DFT results

Q: What does rev-vdW-DF2 give for NbSe2 (Pa-3)?
A: The density of states within about 0.4 eV of the Fermi level is 1.155 states/eV per atom and the energy relative to the octahedral (1T) structure is 410.6 meV/atom.

Task: estimate the GGA-PBEsol result for La₆CuAuAl₆Si₄ (P-62m, hexagonal) ((0001) biaxial strain, ε_∥ = +4.5%, ε_⊥ = 0).
Answer: density of states within about 0.4 eV of the Fermi level 0.497 states/eV per atom, energy relative to the unstrained cell 41.34 meV/atom and mean in-plane stress, positive in tension 6.100 GPa

Task: estimate the r²SCAN result for Ru₁₁Si₅ (Pm-3m, cubic).
Answer: density of states within about 0.4 eV of the Fermi level 0.744 states/eV per atom, spin polarisation near the Fermi level -20.30 % and largest spin moment on one atom 1.091 μB

Q: What does GGA-PBEsol give for Sr₃LiPd₃ (Cmcm, orthorhombic) (shear strain of +5.4% between the [010] and [100] directions)?
A: The density of states within about 0.4 eV of the Fermi level is 0.423 states/eV per atom, the energy relative to the unstrained cell is 5.271 meV/atom and the shear stress is 1.274 GPa.

Task: estimate the DFT-LDA result for InB₇P₆As₂ (P3m1, trigonal) (under biaxial strain of +1.6% in the (0001) plane).
Answer: density of states within about 0.4 eV of the Fermi level 0.123 states/eV per atom

Task: estimate the DFT-LDA result for Al₃SbAs₂ (P-3m1, trigonal) (P3m1 ordering, 17% unlike pairs).
Answer: density of states within about 0.4 eV of the Fermi level 0.334 states/eV per atom

Task: estimate the TM result for Ti₃VC₂P₂ (P-3m1, trigonal).
Answer: density of states within about 0.4 eV of the Fermi level 0.443 states/eV per atom

Q: What does HSE12s give for FeCoPd₄Cu₁₀ (C2/m, monoclinic)?
A: The density of states within about 0.4 eV of the Fermi level is 0.262 states/eV per atom, the spin polarisation near the Fermi level is -20.82 % and the largest spin moment on one atom is 3.592 μB.

Task: estimate the HSE result for Hf4WSe5Te5 (P3m1) (remark: doubtful: the average over energy may be far from the value at the Fermi level itself, and can even change the other way).
Answer: density of states within about 0.4 eV of the Fermi level 0.170 states/eV per atom

Task: estimate the DFT-LDA result for NbS₂ (P6₃/mmc, hexagonal).
Answer: density of states within about 0.4 eV of the Fermi level 0.589 states/eV per atom

Task: estimate the r²SCAN result for Ce₂PdIn₈ (P4/mmm, tetragonal) (pressure: 1 GPa) (remark: doubtful: the run may have ended in a false, metastable or unconverged electronic or spin state).
Answer: density of states within about 0.4 eV of the Fermi level 0.907 states/eV per atom, spin polarisation near the Fermi level 52.28 % and largest spin moment on one atom 0.836 μB

Task: estimate the GGA-PBEsol result for CoPd₇Pt (Imm2, orthorhombic) (spin polarisation off).
Answer: density of states within about 0.4 eV of the Fermi level 1.909 states/eV per atom

Q: What does GGA-PBEsol give for Sc2CrNi9 (P4/mmm) (+0.5% uniaxial strain along [001])?
A: The density of states within about 0.4 eV of the Fermi level is 0.859 states/eV per atom, the spin polarisation near the Fermi level is 30.15 %, the largest spin moment on one atom is 1.158 μB, the energy relative to the unstrained cell is 0.117 meV/atom and the uniaxial stress, positive in tension is 0.852 GPa.

Q: What does vdW-DF3-opt1 give for Ta₃WTi₂C₆ (P-3m1, trigonal) (under uniaxial strain of -0.5% in the [11-20] direction)?
A: The density of states within about 0.4 eV of the Fermi level is 0.330 states/eV per atom, the energy relative to the unstrained cell is 0.408 meV/atom and the uniaxial stress, positive in tension is -2.503 GPa.

Q: What does LAK give for BaTa4C6 (P4/mmm) (on the lattice of BaTa4O6)?
A: The density of states within about 0.4 eV of the Fermi level is 0.487 states/eV per atom.

Q: What does r²SCAN give for Co5CuIn6 (Cmmm)?
A: The density of states within about 0.4 eV of the Fermi level is 0.520 states/eV per atom, the spin polarisation near the Fermi level is -39.76 % and the largest spin moment on one atom is 1.306 μB.